Formula & Case & Functional & Remark & Result \\
\hline
molybdenum thermal ALD on Mo(111) with Mo((CH3)3CN)2(N(CH3)2)2 in the first half-cycle and NH3 in the second & doses: 10 Pa for 2 s then 100 Pa for 10 s, with 5 s purges & a mean-field microkinetic model on RPBE//rev-vdW-DF2 (worse than guessing on published processes) & this model missed its lab check; the model has no sink for the precursor's carbon, so any that stays limits growth; saturation is unsure, as dense layers rebuild the surface; no growth of Mo, with solid Mo2C favoured; that may be false, as this functional puts deposition too far uphill & net Mo growth per cycle (100 °C) 0.00 atoms/nm² \\
SiCl4 adsorbed on amorphous SiO2 with 4.1 F per nm² & coverage 0.69 per nm², intact & RPA+rSE@PBEsol//r²SCAN+rVV10 & not checked against measurements; one small patch, and a learned potential made the glass; the surface is metastable, as it has a lower form & adsorption energy (negative if bound) -0.45 eV \\
(La, Al) co-substituted perovskite SrTiO3 (1 La on Sr sites and 1 Al on Ti sites per 4 formula units) & lowest arrangement found, (111) film at +2% biaxial strain, space group P1 & r²SCAN+rVV10 & not checked against measurements; for one orientation of the dopants & calculated band gap 2.40 eV \\
cleavage of the W(CO)(N2)–CO bond in gas-phase W(CO)2(N2) & - & ωB97M-V//ωB97X-D3(BJ) & not checked against measurements; a ground state's spin is unsure & bond dissociation energy at 0 K 2.48 eV \\
Al2O3 on As-terminated In0.5Ga0.5As(001) & As atom (bonded to 1 Al at 2.47 Å, 1 As at 2.55 Å, 1 Ga at 2.55 Å and 1 In at 2.75 Å; 2.5 Å from the defect's centre; 1.1 Å into the In0.5Ga0.5As from the interface) at an As dangling bond (backed by one Al, one Ga and one In) (charge +1; 0.9 Å into the In0.5Ga0.5As from the interface) in a stack & HSE06 ΔSCF & atoms' shifts narrowly missed their lab check; one small model of the interface; the alloy is an ordered stand-in; atoms move off their sites; the defect has rebonded away from its first site & core-level As 3d binding-energy shift (relative to the mean line inside the In0.5Ga0.5As without the defect) 0.70 eV \\
nucleophilic attack by F⁻(aq) on the SiON model cluster Si(OSiH3)2(OH)-NHSiH3 with rupture of the Si–N bond & 3 further explicit waters, etchant at 1 mol/L, associative path & LC-ωPBE-D3(BJ)/SMD//B3LYP-D4 & this method missed its lab check; the change with temperature is unreliable; ωB97M-V's Si-N barriers are far below those from measured etch rates & log10 of the Eyring rate per bond in s⁻¹ (80 °C, 1 mol/L of etchant) 0.4 \\
bare Ru(0001) slab & reaction AlEt3 → AlEt2* + Et* (AlEt3 = triethylaluminium) at a full inhibitor layer of aniline (bound by aniline → C6H6N* + ½ H2; 1.9 per nm²), 1.57 nm² cell, gas at 10 Pa & transition-state theory on rev-vdW-DF2//r²SCAN+rVV10 & not checked against measurements; from a constrained structure, not a true saddle; with estimated vibrations & log10 of the net rate per site in s⁻¹, ignoring competing reactions (150 °C) 4.3; log10 of the net rate per site in s⁻¹, ignoring competing reactions (250 °C) 4.3; log10 of the net rate per site in s⁻¹, ignoring competing reactions (350 °C) 2.4 \\
acetic acid adsorbed on Si0.5Ge0.5(100), with OH on each dimer's Si and H on its Ge, on alternate sides of the row & coverage 0.82 per nm², intact & r²SCAN+rVV10 & one random arrangement of the alloy; at best metastable, as a reacted form is lower in r2SCAN+rVV10 & deformation energy of the surface 0.14 eV; deformation energy of the adsorbate 0.07 eV; interaction energy of the deformed adsorbate and surface -1.13 eV; nonlocal dispersion term of the adsorption energy -0.19 eV \\